Al(Me-amd) adsorbed on Ru(10-11) (Me-amd: N,N'-dimethylacetamidinate) was studied in rev-vdW-DF2, where its nearest-neighbour Al_ads–Ru_surf distance equals 2.47 Å, its nearest-neighbour N_ads–Ru_surf distance equals 2.11 Å, its nearest-neighbour C_ads–Ru_surf distance equals 2.13 Å, its d_max(C-N) within the adsorbate equals 1.48 Å, its internal C-C bond length of the adsorbate equals 1.51 Å and its Al–N bond distance in the adsorbate equals 1.91 Å. adsorbed Al(CH3)2 on Al-terminated RuAl(100) carrying 22.3 pre-adsorbed Ru per nm² (surface cell area 1.07 nm²) was studied in rev-vdW-DF2 (remark: the program warned about an electronic state; an adsorbed state may be short-lived; the layer is metastable), where its nearest-neighbour Al_ads–Ru_surf distance equals 2.52 Å, its nearest-neighbour C_ads–Ru_surf distance equals 2.17 Å, its Al–C bond distance in the adsorbate equals 2.35 Å and its d_max(C-H) within the adsorbate equals 1.12 Å.